Simulation summary

We ran rev-vdW-DF2 on Pt2 cluster on defective freestanding 1L-MoS2, with 1 of every 16 top-face S atoms missing (adsorption only, no surface reaction) (remark: the same calculation in r2SCAN+rVV10 missed its lab check; only one of the forms has an atom in the vacancy; a much lower form may have been missed; the flat form isn't level) and found that its energy of the heaped or upright form less the flat-lying form is 3.21 eV.
When AlH3(NEtMe2) adsorbed on bare Cu(111) (coverage 1.14 per nm², reacted: split into AlC4H13N (on Cu) and H (on Cu), 1 Al-H bond opened) is calculated with vdW-DF2 (remark: the same calculation in r2SCAN+rVV10 missed its lab check; other products may be lower), the energy of reactive adsorption from the gas phase, negative for exothermic adsorption is -0.54 eV.
We ran PBEsol + non-self-consistent spin-orbit coupling on rescaled r2SCAN geometries on a free-standing (001) nanofilm (thickness 0.64 nm) of RhSi in Pnma (atomic layers: 8, termination: Si on Rh (both faces), unrelaxed first interlayer spacing: 0.93 Å, temperature: 300 K, current direction: [100]) (remark: not checked against measurements) and found that its Sharvin conductance per width GSh/W at a Fermi-level offset of -0.2 eV is 2.22 G₀/nm, its Sharvin conductance per width GSh/W at a Fermi-level offset of -0.1 eV is 2.86 G₀/nm, its Sharvin conductance per width GSh/W at a Fermi-level offset of +0.1 eV is 1.98 G₀/nm and its Sharvin conductance per width GSh/W at a Fermi-level offset of +0.2 eV is 1.76 G₀/nm.
We ran r2SCAN on r2SCAN+rVV10 geometries on V-substituted 2H-MoSe2 (P63/mmc, 2% of Mo replaced, N_V = 3.2×10²⁰ cm⁻³) (neutral dopants periodically arranged in the layered bulk, cell fixed to the undoped r2SCAN+rVV10 one, spin-orbit interaction omitted) (remark: not checked against measurements) and found that its Fermi level position below the valence band maximum is 0.154 eV and its E_CBM − EF is 1.126 eV.
We ran DFT-r2SCAN on an In atom (neighbours O at 2.05, 2.16, 2.19 and 2.37 Å; nearest metal Zn at 2.95 Å; 2.04 Å from the defect) at an O vacancy holding one H (charge 0; as H on metal; the missing O was bonded to 1 In, 1 Ga and 1 Zn; nearest metals Ga at 2.0 Å, In at 2.0 Å, Zn at 2.1 Å, Zn at 2.8 Å and Ga at 3.0 Å) in amorphous InGaZnO4 (cooled at 3 K/ps) (remark: not checked against measurements; a learned potential made the glass; it may ionize in a larger cell; this method's Ga and In couplings were 30 to 70% too small in two measured radicals; the isotropic part lacks core polarization; this form is never the stable one in HSE06) and found that its isotropic part of the ¹¹⁵In hyperfine tensor is 1543 MHz, its smallest-magnitude principal value of the ¹¹⁵In hyperfine tensor is 1511 MHz, its intermediate-magnitude principal value of the ¹¹⁵In hyperfine tensor is 1513 MHz and its largest-magnitude principal value of the ¹¹⁵In hyperfine tensor is 1604 MHz.
When the etch step (*Ge)2(*GeH)GeH + CF2(g) → (*Ge)(*GeH)GeH-CF2-*Ge (CF2 inserting into the Ge-Ge back bond) on Ge(100)(2×1) with two H atoms per dimer (one on each Ge) (periodic slab with a lateral area of 1.28 nm²) is calculated with r2SCAN+rVV10, the μ⊥(TS) − μ⊥(initial surface) per cell, positive toward the vacuum is -0.03 e Å, the Hirshfeld partial charge on the reacting carbon in the transition state is 0.09 e and the shift in the cell's outward dipole moment in the adsorbed-product state, referenced to the surface before the step is -0.11 e Å.
We ran r2SCAN+rVV10 on a pseudomorphically strained Ni thin film on face-centered cubic Co(110) (3 ML film) and found that its work function is 4.29 eV, its shortest adlayer–Co(substrate) interatomic distance, first adlayer is 2.46 Å, its Bader partial charge per atom in the first layer is -0.08 e, its top-layer spin magnetic moment per atom (Hirshfeld, absolute value) is 0.88 μ_B and its εd − EF (top layer) is -1.73 eV.
When the initial uptake of tetrakis(dimethylamido)zirconium after the inhibitor (dimethylamino)trimethylsilane (100 Pa; a full layer wherever it stays) on bare TiN(100) versus hydroxylated monoclinic ZrO2(-111), with 4.5 bridging OH per nm² (10 Pa precursor partial pressure) is calculated with transition-state theory on r2SCAN+rVV10 (no better than guessing on published processes) (remark: this method missed its lab check on sticking probabilities; first steps on ideal surfaces, not a film's selectivity; this approach missed its lab check on selectivity), the base-10 logarithm of the TiN(100)-to-ZrO2 uptake rate ratio at 150 °C is 45.6.
When an In atom (neighbours O at 2.06, 2.17, 2.22, 2.24 and 2.40 Å; H at 1.80 Å; nearest metal Ga at 3.20 Å; 1.8 Å from the defect) at an O vacancy holding one H (charge +1; as H on metal; the missing O was bonded to 2 In and 2 Ga; nearest metals In at 2.0 Å, Ga at 2.3 Å, In at 2.3 Å, Ga at 2.4 Å and In at 2.9 Å) in amorphous multicomponent oxide with In, Ga and Zn cations in a mole ratio of 3:2:1 is calculated with DFT-r2SCAN (remark: not checked against measurements; a learned potential made the glass; without the cell's charged background, about 0.2 eV higher per unit of positive charge; with the core hole its sign may differ), the In 1s XPS binding energy shift (initial-state approximation) referenced to the mean of all In sites in the defect-free film is 0.13 eV and the initial-state In 1s core-level binding energy shift relative to the same atom in the defect-free structure is 0.26 eV.
When Hf0.5Zr0.5O2 in the polar orthorhombic Pca2_1 structure with Y replacing 6.25% and Gd replacing 6.25% of the cations, charge-balanced by vacancies on 3.12% of the O sites (0 GPa, Hf14Zr14Y2Gd2O62 quasirandom supercell, single configuration) is calculated with HSE06 on r2SCAN+rVV10 geometries (remark: not checked against measurements; 4f levels left out), the calculated band gap (counting any defect levels) is 5.2 eV.
We ran ωB97M-V/SMD//B3LYP-D4 with no outer waters on aqueous [Ni(C6H4N3)(H2O)5]⁺ (octahedral, triplet, ligand bound by 1 ring N; ligand, in any protonation state: benzotriazole) and found that its intrinsic atomic orbital (IAO) charge of the Ni atom is 1.38 e, its intrinsic atomic orbital charge on the benzotriazole ligand is -0.76 e, its mean IAO fragment charge per aquo ligand is 0.07 e, its IAO partial charge of the most positively charged hydrogen atom is 0.433 e and its unpaired spin population on the Ni atom is 1.77.
We ran transition-state theory on HSE06-D3(BJ)//r2SCAN+rVV10 on the reaction Ru(chd)(CO)3 → Ru(chd)(CO)2* + CO (Ru(chd)(CO)3 = tricarbonyl(1,3-cyclohexadiene)ruthenium) at a full inhibitor layer of (dimethylamino)trimethylsilane (bound by SiMe3(NMe2) + H* → SiC3H9* + C2H7N; 0.7 per nm²) on SiOCH model surface of methylated a-SiO2 (2.8 Si-CH3/nm², 1.4 OH/nm²) (cell footprint 1.45 nm², gas pressure set to 10 Pa) (remark: not checked against measurements; a product has no bond to the surface, and might desorb; one patch of a glass that a learned potential made; the slab may have a lower form; with estimated vibrations) and found that its log10 of the reverse rate constant in s⁻¹ at 250 °C is 12.3, its Arrhenius-form activation energy for release of the gaseous product from the surface at 250 °C is 0.20 eV and its lg(k_des/s⁻¹) for gaseous product desorption, T = 250 °C is 12.7.
When thermal ALD of NiSi2 on Si-terminated NiSi2(111) using Ni(acac)2 followed by SiHCl3 and then H2 (doses: 10 Pa for 2 s then 100 Pa for 10 s then 100 Pa for 10 s, with 5 s purges, acac: acetylacetonate) is calculated with a mean-field microkinetic model on rev-vdW-DF2 (worse than guessing on published processes) (remark: this model missed its lab check; the model has no sink for the precursor's carbon, so any that stays limits growth; some by-products' volatility is assumed; saturation is unsure, as dense layers rebuild the surface; no growth of NiSi2, with solid SiO2 favoured; that may be false, as this functional puts deposition too far uphill; not yet steady), the net Ni gain per ALD cycle at a substrate temperature of 100 °C is 0.0060 atoms/nm² and the net Si gain per ALD cycle at a substrate temperature of 100 °C is 0.00 atoms/nm².
When solid C17H45GeN3Si4 (SMILES CC(C)(C)C1=[N+]([Si](C)(C)C)[Ge-]([N]([Si](C)(C)C)[Si](C)(C)C)[N]1[Si](C)(C)C) (molecular solid, P21/c, 4 f.u. per primitive cell) is calculated with r2SCAN+rVV10//rev-vdW-DF2 (remark: the same calculation in rev-vdW-DF2 missed its lab check on differences between like compounds), the electronic sublimation energy (no vibrational corrections) is 132.5 kJ/mol and the Δ_subH at 298 K (approximated by static Δ_subE − 2RT) is 127.6 kJ/mol.
When the NiSi(201) surface in Pnma (outer planes as cut: Ni/Si/Ni/Si at depths of 0.0/0.1/0.3/0.6 Å, axes: 5.2 × 3.4 × 5.6 Å) is calculated with rev-vdW-DF2 (remark: not checked against measurements), the work function is 5.0 eV. Measurements on NiSi (Pnma) find a work function of 4.84 eV (approximate value).
When an In atom (neighbours O at 2.14, 2.16, 2.17, 2.26 and 2.29 Å; H at 1.88 Å; nearest metal Zn at 3.18 Å; 1.88 Å from the defect) at an O vacancy holding two H (charge 0; as two H on metals; the missing O was bonded to 2 In and 1 Ga; nearest metals Ga at 1.8 Å, In at 2.1 Å, In at 2.4 Å, Ga at 3.4 Å and Zn at 3.5 Å) in amorphous multicomponent oxide with In, Ga and Zn cations in a mole ratio of 3:1:2 is calculated with r2SCAN ΔSCF (remark: not checked against measurements; a learned potential made the glass), the In 3d core-level binding energy shift relative to the In average in the defect-free film is -0.19 eV.
When gaseous ClCO (name: chloroformyl radical) is calculated with binary-encounter-Bethe (BEB) theory on Hartree-Fock orbitals with an ωB97M-V threshold (remark: not checked against measurements), the peak position of the electron-impact ionization cross section is 84 eV.
When a C atom (bonded to H, 2 C and Mg; one of 4 alike) of intact adsorbed MgCp2 on bare RuAl(110) surface (adsorbate coverage of 1.00 per nm²) is calculated with r2SCAN+rVV10 (remark: partly dissociated, with a bond stretched by over 18%; at best metastable, as a reacted form is lower), the bond distance R(C–H) is 1.08 Å, the smallest bonded C–C distance is 1.39 Å, the longest C–C bond length is 1.43 Å, the bond distance R(C–Mg) is 2.40 Å and the vertical position with respect to the top non-H surface atom prior to adsorption is 3.9 Å.
When the gas-phase ligand exchange SiH2Cl2 + BH3 → SiH3Cl + BH2Cl is calculated with ωB97X-D3(BJ), the activation entropy ΔS‡ at 298 K and 1 bar for the singlet pathway from isolated reactants is -149.4 J/(mol K) and the change in zero-point energy on going from the free reactants to the singlet transition state is 14.7 kJ/mol.
We ran DFT-r2SCAN on an O atom (neighbours Zn at 1.90 Å (which has 4 O), Zn at 1.96 Å (4 O), In at 2.18 Å (5 O), In at 2.44 Å (6 O); 1.56 Å from the defect) at an O vacancy (charge +2; the missing O was bonded to 3 In and 2 Zn; nearest metals In at 2.0 Å, In at 2.4 Å, Zn at 2.5 Å, Zn at 2.7 Å and In at 2.7 Å) in amorphous In-Zn mixed oxide with a molar In-to-Zn ratio of 1:1 (remark: not checked against measurements; a learned potential made the glass; without the cell's charged background, about 0.2 eV higher per unit of positive charge; with the core hole its sign may differ) and found that its O 1s XPS binding energy shift (initial-state approximation) referenced to the mean of all O sites in the defect-free film is 0.25 eV and its initial-state O 1s core-level binding energy shift relative to the same atom in the defect-free structure is 0.46 eV.
When the reaction Al(CH3)2* → AlCH3* + CH3(g) (desorption of a radical) at a surface As atom at the trench's edge on β2(2×4) reconstruction of otherwise bare GaAs(001) (2.55 nm² slab cell) is calculated with RPBE//r2SCAN+rVV10 (remark: not checked against measurements; includes a rearrangement of the surface; the surface rearranged as it relaxed), the energy of desorption is 2.78 eV.
When the band of the Mo-Cl stretch of Cl bonded to Mo and Ru (mixed with the Ru-Cl stretch of Cl bonded to Mo and Ru; one mode per cell) at the reacting site after the step MoO2Cl2 → MoOCl2* + O* on clean Ru(0001) surface (lateral cell size 1.0 nm²) is calculated with r2SCAN+rVV10 (remark: such values missed their lab check in r2SCAN+rVV10; the product may have lower forms), the ω_harm is 313 cm⁻¹.
We ran PBEsol on HSE06 geometries on a Cr dopant on an In site in bixbyite In2O3 (charge 0, spin 3/2, on the In site with 6 O at a mean 2.18 Å, about S6 symmetry, nucleus: In with 6 O at 2.13 to 2.23 Å, 3.31 Å from the atom with the most spin, mean of 6 alike) and found that its ¹¹⁵In nuclear quadrupole coupling constant is 120 MHz and its Voronoi spin population of the atom is 0.010 electrons.
We ran transition-state theory on HSE06-D3(BJ)//r2SCAN+rVV10 on the reaction MoOF4 → MoOF3* + F* (opening one of the surface's Si-N bonds) on amorphous Si3N4 with 4.3 NH2 and 4.3 NH per nm² (1.16 nm² cell, gas at 10 Pa) (remark: r2SCAN+rVV10 missed its lab check on sticking probabilities; an electron probably moves on adsorption; its edge-sharing tetrahedra may be unusually reactive; one patch of a glass that a learned potential made; the product can fall back, so it assumes a further step that takes 1 s; the slab has a lower form) and found that its log10(r_net / s⁻¹) per site at 150 °C, competing reactions neglected is 1.5, its log10(r_net / s⁻¹) per site at 250 °C, competing reactions neglected is 1.2, its log10(r_net / s⁻¹) per site at 350 °C, competing reactions neglected is 0.2 and its log10(r_net / s⁻¹) per site at 450 °C, competing reactions neglected is -1.6.
We ran PBEsol on rescaled r2SCAN geometries on a free-standing 0.64 nm thick (001) film of TiSi2 in Fddd (with a the shortest axis and c the longest, 3 atomic layers, 300 K, current along [1-10]) (remark: not checked against measurements) and found that its ballistic Landauer conductance per width is 4.18 G₀/nm, its area-specific ballistic conductance G_bal/A is 0.509 ×10¹⁵ S/m², its ballistic conductance per unit area normalised by its bulk value is 0.815 and its fraction of bulk conductivity at the same constant scattering time is 0.350.
We ran r2SCAN+rVV10 on a substrate-free HfO2 film 8 cation layers thick, cut parallel to the (011) plane of the monoclinic P21/c crystal (biaxial strain ε = +3%, bare surfaces) (remark: not checked against measurements) and found that its ⟨dM–O⟩ for surface μ_2-O is 1.97 Å, its avg. Bader charge of surface O (CN = 2) is -1.22 e, its ⟨dM–O⟩ for surface μ_3-O is 2.13 Å and its avg. Bader charge of surface O (CN = 3) is -1.33 e.
When CHC(ads) → CH(ads) + C(ads) on Ir(111) is calculated with r2SCAN+rVV10//rev-vdW-DF2 (remark: not checked against measurements), the reaction energy with each species adsorbed separately is -0.79 eV.
We ran ωB97M-V//ωB97X-D3(BJ) on the MoBr2(CO)⁻ + CO dissociation channel of gas-phase MoBr2(CO)2⁻ (remark: not checked against measurements) and found that its energy of dissociation at 0 K is 1.92 eV.
When the reaction Mo(NtBu)2(NMe2)2 → Mo(NtBu)2(NMe2)* + NMe2* (Mo(NtBu)2(NMe2)2 = bis(tert-butylimido)bis(dimethylamido)molybdenum) at a full inhibitor layer of acetic acid (bound by AcOH → C2H3O2* + ½ H2; 5.6 per nm²), less one molecule per cell, on bare TiN(100) surface (cell footprint 1.78 nm², gas pressure set to 10 Pa) is calculated with transition-state theory on optB88-vdW//r2SCAN+rVV10 (remark: not checked against measurements; a structure isn't fully relaxed; from a constrained structure, not a true saddle; the product can fall back, so it assumes a further step that takes 1 s; with estimated vibrations), the log10(r_net / s⁻¹) per site at 150 °C, competing reactions neglected is -17.8, the log10(r_net / s⁻¹) per site at 250 °C, competing reactions neglected is -17.9 and the log10(r_net / s⁻¹) per site at 350 °C, competing reactions neglected is -18.1.
We ran DFT-r2SCAN on near-interface N vacancy in Si2N2O/Si(001) (0.2 Å into the Si from interface 1, total charge +1, reaction: the N vacancy + H2 → 2 H on its cations) (remark: one path at one site in one model; only H's modes are counted; not checked against measurements) and found that its zero-point vibrational energy (ZPVE) correction to the forward barrier height, with H is -0.081 eV, its zero-point energy correction to the forward activation energy, with deuterium is -0.058 eV, its ΔE_ZPE,rev (H) is -0.090 eV, its zero-point shift of the backward barrier, ²H is -0.064 eV, its zero-point energy correction to the reaction energy, with hydrogen is 0.009 eV and its ZPE correction to ΔE_rxn with D in place of H is 0.006 eV.
We ran ωB97M-V//ωB97X-D3(BJ) on gaseous SiCl2(C2H4) (name: dichloro(ethylene)silicon) and found that its cation relaxation energy (E_relaxed − E_neutral geometry) is -0.95 eV.
We ran DFT-HSE06 on interstitial Al in ZrO2 in Pca21 and found that its shortest Al–O bond length, q = +3 is 1.83 Å, its shortest Al–O bond length, q = +1 is 1.79 Å, its shortest Al–O bond length, q = 0 is 1.81 Å and its shortest Al–O bond length, q = -1 is 1.83 Å.